First-principles data

crystal	case	theory	remark	shortest bond from adsorbate I to surface Mo [Å]	largest-magnitude change in I-Si bond length on adsorption (signed) [Å]	largest-magnitude change in Si-H bond length on adsorption (signed) [Å]
SiH2I2 adsorbed on Mo(110), with half a layer of O in threefold hollows (2×1)	coverage 0.89 per nm², intact	r2SCAN+rVV10	at best metastable, as a reacted form is lower in r2SCAN+rVV10	3.11	0.045	-0.004